First-principles data

When a Ga atom (bonded to 4 O; 2.34 Å from the defect) at interstitial H (charge +1; as a hydroxyl; nearest metals Ga at 2.3 Å, Ga at 2.3 Å, Zn at 2.5 Å, In at 2.9 Å and In at 3.0 Å) in underdense amorphous InGaZnO$_4$ of density 5.53 g/cm³ is calculated with DFT (r2SCAN) (remark: such values missed their lab check; a learned potential made the glass; includes a lasting rearrangement of the glass), the ⁷¹Ga C_Q is -21.7 MHz and the asymmetry parameter η of the electric field gradient tensor is 0.28.